1. Ru (P6$_{3}$/mmc), periodically ordered alloy containing 1 Sc_Ru per 16 Ru lattice sites, neutral Ru15Sc cell of symmetry P-6m2, in tension along [0001], other stresses relaxed: r2SCAN (remark: run without spin, though a magnetic state lies lower at the highest stress) spacing of the Ru-Ru neighbours stretched most by the load at 12.5% strain in tension 3.066 Å, spacing of the Ru-Ru neighbours stretched most by the load at 15% strain in tension 3.158 Å, spacing of the Ru-Ru neighbours stretched most by the load at 17.5% strain in tension 3.240 Å